Calculated properties

[r2SCAN+rVV10] α-cristobalite SiO2(101) surface with 4.9 single silanol groups per nm², band of the C-C stretch of CH3 bonded to C (the lower in wavenumber of 2 such; 2 modes per cell) at the reacting site after the step O-SiMe3* + [AlMe2(OiPr)]2 → O-Al2Me3(OiPr)2* + SiMe4 (earlier: SiMe3(NMe2) binds at O-H and loses NMe2 as HNMe2), cell area 1.6 nm² (remark: such values missed their lab check in r2SCAN+rVV10; the product may have lower forms): minimum harmonic wavenumber among the band's modes = 852 cm^-1, ν̃_harm of the band's highest-wavenumber component = 870 cm^-1